{"compound": "NaAuBr3 (sodium gold bromide)", "space_group": "C2/m, monoclinic", "method": "DFT (PBE)", "remark": "doubtful", "mean electron effective mass [electron masses]": 0.29}